Calculated properties

pyrite-type FeF2, Al_{Fe}, 1 in every 16 substituted / DFT (PBEsol) / energy of substitution: -4.21 eV
LaCrO3 (space group R-3c), Sr substituting for La, 1 in 8 / DFT (PBEsol) / energy of substitution: 1.51 eV
hexagonal CaPdNi3B (space group P6/mmm, No. 191), Al_{B}, 1 in every 6 substituted / DFT (PBEsol) / energy of substitution: 1.51 eV
BaPdAg (space group P-6m2), Pt substituting for Ag, 1 in 12 / PET-OMAD-S (machine-learned potential) / energy of substitution: -0.48 eV
tetragonal MnFe9CoPt (space group P4mm, No. 99), Ag_{Fe} (site 2 of 6), 1 in every 18 substituted / DFT (r2SCAN) / energy of substitution: 1.56 eV
Ba3LaSn2O9 (space group P-3m1), Al substituting for Sn, 1 in 4 / WC (remark: doubtful: it includes the strain energy of another functional's geometry) / energy of substitution: -1.78 eV
monoclinic ordered GeS0.25Te0.75 (space group Cm, No. 8), I_{Te} (site 1 of 4), 1 in every 12 substituted / DFT (r2SCAN) / energy of substitution: 0.90 eV
Bi2O2Se (space group I4/mmm), In substituting for Bi, 1 in 10 / r2SCAN+rVV10 / energy of substitution: -0.34 eV
tetragonal Ge3N4 (space group I41/amd, No. 141), Au_{Ge} (6-fold site), 1 in every 12 substituted / hybrid DFT (HSE06) (remark: doubtful: it includes the strain energy of another functional's geometry) / energy of substitution: 5.56 eV
orthorhombic CrAl2 (space group Cmcm, No. 63), Sn_{Al} (next to 8 Al and 6 Cr), 1 in every 32 substituted / MACE-MPA-0 (machine-learned potential) / energy of substitution: 1.07 eV
RhSbSe4, I_{Se} (next to 1 Rh and 2 Sb) in a sheet, 1 in every 24 substituted / DFT (PBEsol) / energy of substitution: 0.15 eV
cubic MgIn7 (space group Fm-3m, No. 225), Cd_{Mg}, 1 in every 4 substituted / DFT (r2SCAN) / energy of substitution: 0.36 eV